Computed values

Cs3SrPtBi in Pmn2_1
functional: r²SCAN
bulk modulus: 15 GPa

Ba2CrRuO6 in R-3m
functional: r²SCAN
bulk modulus: 129 GPa

K2Hg3Sn2 in R-3m, (01-15) surface
functional: r²SCAN+rVV10
surface energy: 0.3 J/m2

AgCu2AsO4 in P1
functional: r²SCAN+rVV10
size of the spin polarisation at Fermi level: 9 %

CaCoSiH in P4/nmm
functional: r²SCAN
shear modulus: 53 GPa
Young's modulus: 127 GPa

Mg2FeOsO6 in R3
functional: r²SCAN+U
formation energy: -2.1 eV/atom

Cr2Se2S in P-1
functional: r²SCAN+rVV10
shear modulus: 50 GPa
Young's modulus: 121 GPa

Ta2O2N in P2_1/m, no spin
functional: r²SCAN
density: 11.53 g/cm³
cohesive energy: 7.40 eV/atom
states at Fermi level: 0.023 per eV per atom

LiRuO3 in R3c
functional: r²SCAN
largest atomic moment: 1.27 μB
magnetisation: 0.00 T
lead of parallel spins over the best other order: -219 meV per magnetic atom

B3NO6 in P1
functional: r²SCAN
bulk modulus: 6 GPa

Mo2SiO6 in P21
functional: r²SCAN
density: 5.07 g/cm³
energy above competing phases: 55 meV/atom
cohesive energy: 6.02 eV/atom
states at Fermi level: 0.09 per eV per atom

PtHg in P4/n, (110) surface
functional: r²SCAN
work function: 4.6 eV

Sr2Os2O7 in Fd-3m
functional: r²SCAN
net magnetic moment: 0.0 μB/atom

Ca3Ru in R-3m
functional: r²SCAN
remark: the magnetic order is undecided
largest atomic moment: 0.09 μB
magnetisation: 0.03 T
size of the spin polarisation at Fermi level: 9 %

Ca2VMoN4(10-10) slab in P6_3/mmc
functional: r²SCAN
surface energy: 1.4 J/m2

NbMn2 in I4/mmm
functional: r²SCAN+rVV10
largest atomic moment: 3.48 μB
magnetisation: 0.00 T
size of the spin polarisation at Fermi level: 0.00 %
lead of parallel spins over the best other order: -114 meV per magnetic atom

CaCl2-type platinum dioxide
functional: r²SCAN
theoretical least direct gap: 1.09 eV

Sc3Ni20P6 in Fm-3m
functional: r²SCAN
net magnetic moment: 0.0 μB/atom

cobalt(II) sulfide (CoS) in P4_2/mnm
functional: r²SCAN
formation energy: -0.4 eV/atom
measured: CoS (α): formation enthalpy -19.8 kcal/mol, or -0.429 eV/atom (298 K)

HgSe2 in Pa-3
functional: r²SCAN+rVV10
formation energy: -0.1 eV/atom

Ti3MnC4 in Cmmm
functional: r²SCAN
shear modulus: 199 GPa
Young's modulus: 474 GPa

Co2PtSn in I-4m2, double counting: fixed, kelvin: 600
functional: r²SCAN+DMFT at 600 K with a fixed double counting
magnetic ions' share of the states at the poorer edge of the gap by DMFT, taken as 0 if there is no gap or a wide band sets it: 0.00 %

Hf4Nb2Fe7 in R-3m
functional: r²SCAN
bulk modulus: 149 GPa

AgAuRu2Se5 in Pca2_1, no spin
functional: r²SCAN+rVV10
volume: 19 Å³/atom